Simulation summary

| Crystal | Case | Theory | Remark | Result |
|---|---|---|---|---|
| bare Ru(0001) | C atom (bonded to H, 2 C and Ru, and to Ru of the surface; one of 2 alike) of intact adsorbed RuCp2, coverage 0.99 per nm² | RPBE ΔSCF on r2SCAN+rVV10 geometries | not checked against measurements; partly dissociated, with a bond stretched by over 18%; at best metastable, as a reacted form is lower | C 1s core-level shift (CLS) referenced to C with one H, 2 C and one Ru as neighbors in the free ruthenocene molecule, with the adsorbate-free substrate's work function added -0.58 eV |
| clean RuAl(110) surface | C atom (bonded to H and 2 C, and to Ru of the surface; one of 4 alike) of intact adsorbed HfCp(NMe2)3, coverage 1.00 per nm² | RPBE ΔSCF on r2SCAN+rVV10 geometries | not checked against measurements; partly dissociated, with a bond stretched by over 18%; at best metastable, as a reacted form is lower | core-level C 1s binding-energy shift (relative to C bonded to H, 2 C and Hf in gaseous HfCp(NMe2)3, after adding the adsorbate-free surface's work function) -1.37 eV |
| SiO2(101) (α-cristobalite, single SiOH: 4.9 nm⁻²) | C atom (in C6H20GeHfN3O3; bonded to 3 H and N; one of 6 alike) of the adsorbed product of the step Ge-O-H* + Hf(NMe2)4 → Ge-O-Hf(NMe2)3* + HNMe2 (earlier: GeCl4 binds at O-H and loses Cl as HCl, then H2O replaces the grafted group's Cl with OH, releasing HCl (three times)), coverage 0.61 per nm² | PBEsol ΔSCF on r2SCAN+rVV10 geometries | not checked against measurements; the product may have lower forms | C 1s core-level shift with respect to C bound to 3 H and N in gas-phase Hf(NMe2)4 -0.39 eV |
| SiO2 on the polar faces of 4H-SiC | C atom (bonded to 1 F at 1.33 Å and 3 Si at 1.99 to 2.03 Å; bonded to the added F; 0.4 Å into the amorphous SiO2 from the interface at the Si face (0001) of 4H-SiC) at a C dangling bond (backed by three Si, a C adatom over a second-layer C) with added F (charge 0; 1.1 Å into the amorphous SiO2 from the interface at the Si face (0001) of 4H-SiC) in a stack | r2SCAN ΔSCF on HSE06 geometries | atoms' shifts narrowly missed their lab check; one small model of the interface | ΔBE (C 1s, same atom, with defect minus without) 2.03 eV |
| pristine Mo(110) | C atom (bonded to 2 H and 2 C; one of 2 alike) of intact adsorbed tricarbonyl(1,3-cyclohexadiene)ruthenium, coverage 0.89 per nm² | r2SCAN ΔSCF on r2SCAN+rVV10 geometries | not checked against measurements; a charge-transfer final state, so the main line may lie higher | core-level C 1s binding-energy shift (relative to C bonded to 2 H and 2 C in gaseous Ru(chd)(CO)3, after adding the adsorbate-free surface's work function) -1.22 eV; final-state (screening) part of the C 1s shift (relative to C bonded to 2 H and 2 C in gaseous Ru(chd)(CO)3, after adding the adsorbate-free surface's work function) -1.59 eV |
| clean MgO(100) surface | C atom (bonded to 3 H and N; one of 8 alike) of intact adsorbed Hf(NMe2)4, coverage 0.71 per nm² | r2SCAN ΔSCF on r2SCAN+rVV10 geometries | not checked against measurements | C 1s core-level shift with respect to C bound to 3 H and N in gas-phase Hf(NMe2)4 -0.83 eV; initial-state C 1s CLS vs C bonded to 3 H and N in Hf(NMe2)4(g) 0.09 eV; C 1s final-state shift referenced to C bonded to 3 H and N in gaseous TDMAHf -0.92 eV |
| Si(100)-(2×1):H,NH2 with one of each on every dimer and all NH2 along the same edge of the row | C atom (in C5H8O2; bonded to 2 C and O) of reacted acetylacetone (enol) (inserted into a surface Si-Si bond), coverage 0.85 per nm² | r2SCAN ΔSCF on r2SCAN+rVV10 geometries | not checked against measurements; other products may be lower | ΔBE(C 1s) vs. C bound to O and 2 C in Hacac(g), with bonds of 1.31, 1.38 and 1.49 Å to heavy atoms -2.55 eV; initial-state part of the C 1s shift (relative to C bonded to O and 2 C in gaseous Hacac, 1.31, 1.38 and 1.49 Å from its heavy neighbours) -0.88 eV; final-state (screening) part of the C 1s shift (relative to C bonded to O and 2 C in gaseous Hacac, 1.31, 1.38 and 1.49 Å from its heavy neighbours) -1.67 eV |
| diamond (C) | O–O complex (O_C–O_C), charge -2, atom: C with 1 O at 1.36 Å and 3 C at 1.51 to 1.58 Å, 1.4 Å from the defect | HSE06 ΔSCF on r2SCAN geometries | such values missed their lab check | C 1s XPS chemical shift relative to the defect-free host -0.21 eV |